Simulation summary

Sc3Fe2Sn4 [C2/m] was studied in r²SCAN, where its states at the Fermi level equals 0.45 per eV per atom. Within r²SCAN, Sc2Se [Pnma] is found to have a states at the Fermi level of 0.72 per eV per atom. Within r²SCAN, Y2MgCu16 [R3m] is found to have a states at the Fermi level of 0.45 per eV per atom. Within r²SCAN, CaMg4Pd [Pmma] is found to have a states at the Fermi level of 0.48 per eV per atom. BaSrSnGe [Amm2] was studied in r²SCAN, where its states at the Fermi level equals 0.29 per eV per atom. CaYAuZn [F-43m] was studied in r²SCAN, where its states at the Fermi level equals 0.58 per eV per atom. BaCuGa [P213] was studied in r²SCAN, where its states at the Fermi level equals 0.24 per eV per atom. Within r²SCAN, V2MnCo9 [P4/mmm] is found to have a states at the Fermi level of 0.85 per eV per atom. Within r²SCAN, Pt6Cu5P [C2/m] is found to have a states at the Fermi level of 0.36 per eV per atom. Within r²SCAN, TiVMoZn [P4mm] is found to have a states at the Fermi level of 0.80 per eV per atom. La4GeSb [P21/m] was studied in r²SCAN, where its states at the Fermi level equals 0.69 per eV per atom. Sr2AlRhO6 [Fm-3m] was studied in r²SCAN, where its states at the Fermi level equals 0.29 per eV per atom. Y2RhSi3 [Fmmm] was studied in r²SCAN, where its states at the Fermi level equals 0.22 per eV per atom. B2 RhIn was studied in r²SCAN, where its states at the Fermi level equals 0.64 per eV per atom. NbV5Sb2 [P-4m2] was studied in r²SCAN, where its states at the Fermi level equals 0.40 per eV per atom. Within r²SCAN+rVV10, Ba2CaPd3Bi4 [P-4m2] is found to have a states at the Fermi level of 0.45 per eV per atom. Ti4RhIr2 [R-3m] was studied in r²SCAN, where its states at the Fermi level equals 0.54 per eV per atom. Within r²SCAN, Mg14ZnBi [P-6m2] is found to have a states at the Fermi level of 0.36 per eV per atom. Within r²SCAN, Cs4RbCd3F12 [Im-3m] is found to have a states at the Fermi level of 0.23 per eV per atom. Y2ZnAl2 [C2/m] was studied in r²SCAN, where its states at the Fermi level equals 0.43 per eV per atom. Within r²SCAN, Hf6CN5 [C2/m] is found to have a states at the Fermi level of 0.25 per eV per atom. Sr4Ga3Al [Pmm2] was studied in r²SCAN, where its states at the Fermi level equals 0.80 per eV per atom. Zr2C [P-3m1] was studied in r²SCAN, where its states at the Fermi level equals 0.50 per eV per atom. Within r²SCAN, Ti8GaGe2 [C2/m] is found to have a states at the Fermi level of 0.54 per eV per atom.